| crystal | symmetry | system | method | a-axis lattice constant [Å] | lattice parameter b [Å] | cell parameter along the c axis [Å] | density [g/cc] | average nearest-neighbor distance [Å] | distance from platinum to the closest atom in its first coordination shell [Å] |
|---|---|---|---|---|---|---|---|---|---|
| MnPt7 | Cmmm | -0.75% biaxial strain parallel to (001) | DFT (PBEsol) | 5.438 | 11.00 | 3.931 | 20.07 | 2.695 | 2.674 |